Calculated properties

the reaction Ru(C2H4)Cp(CO)2* → RuCp(CO)2* + C2H4* on Ru(10-11) was studied in RPBE//rev-vdW-DF2 (remark: this method puts whole depositions too far uphill; a ligand is bound by another atom than usual), where its reaction energy relative to isolated adsorbed species, without coadsorbate interactions equals -0.22 eV.

the reaction MoH2Cp2* → MoH2(Cp)* + (Cp)* on Mo(321) was studied in rev-vdW-DF2 (remark: this method puts whole depositions too far uphill), where its reaction energy relative to isolated adsorbed species, without coadsorbate interactions equals -1.69 eV.

splitting of Al(CH₂CHCH₂)Cl* into AlCl* + CH₂CHCH₂* on the mixed aluminum/nickel-terminated NiAl(110) surface was studied in RPBE//rev-vdW-DF2 (remark: this method puts whole depositions too far uphill), where its reaction energy relative to isolated adsorbed species, without coadsorbate interactions equals 0.31 eV.

the reaction CHCHCHCHC* + O* → CHCHCCHC* + OH* on Co(0001) was studied in r2SCAN+rVV10//rev-vdW-DF2 (remark: not checked against measurements; its magnetic state may differ from rev-vdW-DF2's), where its reaction energy relative to isolated adsorbed species, without coadsorbate interactions equals 0.25 eV.

Within rev-vdW-DF2//r2SCAN+rVV10, the reaction Mo(CO)5* + H2 → Mo(CO)5(H2) (which leaves the surface) on TiN(111), with a full layer of O in the places of the next N, and H on one O in three, carrying the product of Mo(CO)6 → Mo(CO)5* + CO (0.93 nm² cell) (remark: not checked against measurements; a structure isn't fully relaxed; the precursor's own reaction is doubtful) is found to have a reaction energy from the separated reactants to the separated products of 0.61 eV and an E_des of the gaseous product of 0.53 eV.

splitting of Al(CH₂CHCH₂)(C₂H₅)₂* into Al(CH₂CHCH₂)(C₂H₅)* + C₂H₅* on the mixed aluminum/cobalt-terminated CoAl(110) surface was studied in r2SCAN+rVV10//rev-vdW-DF2 (remark: this method puts whole depositions too far uphill; a bond is so stretched that an adsorbate may be little more than its pieces; the slab's lower magnetic state isn't used), where its reaction energy relative to isolated adsorbed species, without coadsorbate interactions equals -0.61 eV.

the reaction CH3N* → CH2N* + H* on Si-terminated tetragonal MoSi2(112) was studied in rev-vdW-DF2 (remark: not checked against measurements), where its reaction energy relative to isolated adsorbed species, without coadsorbate interactions equals 0.27 eV.

The reaction PH3(g) → PH2* + H* (dissociative adsorption) at the two atoms of one dimer (bare As and bare As) on bare GaAs (001) slab with a c(4×4)β surface reconstruction (the dimer is the middle one of its block, 1.28 nm² cell) was studied in rev-vdW-DF2//r2SCAN+rVV10 (remark: not checked against measurements; other bonds change too), where its E_rxn (product vs. separated reactants) equals 1.05 eV.

The reaction Si-H* + SnCl4 → Si-Cl* + SnHCl3 on Si(100)-(2×1) with two H per dimer, one on each dimer atom (1.18 nm² cell) was studied in r2SCAN+rVV10 (remark: not checked against measurements), where its reaction energy to the adsorbed products, relative to the separated reactants equals -0.49 eV, its reaction energy from the separated reactants to the separated products equals -0.19 eV and its E_des of the gaseous product equals 0.30 eV.

the reaction CH2CO* → CH2* + CO* on Ir(111) was studied in rev-vdW-DF2 (remark: not checked against measurements), where its reaction energy relative to isolated adsorbed species, without coadsorbate interactions equals -0.80 eV.

Within HSE06-D3(BJ)//r2SCAN+rVV10, the etch step *TiF2 + HF(g) → *TiF2-F + H (on 1 F) (HF splitting its H-F bond) on fluorinated anatase TiO2(101), with 5.2 terminal F and 5.2 bridging F per nm² (1.16 nm² cell) (remark: not checked against measurements; other bonds change too; the product isn't quite the equation's) is found to have an energy of reaction (infinitely separated reactants to product) of -0.16 eV.

Within rev-vdW-DF2//r2SCAN+rVV10, the reaction O-InMe2* + O3 → O-InMe(CH2-OOOH)* (oxidant's insertion; following O-H* + InMe3 → O-InMe2* + CH4; the grafted In is bonded to one O and one OH of the surface) on α-cristobalite SiO2(101) with 4.9 single silanols per nm² (1.63 nm² cell) (remark: not checked against measurements) is found to have an E_rxn (product vs. separated reactants) of -1.81 eV and a reaction energy relative to the separated reactants, product at the best site found of -2.10 eV.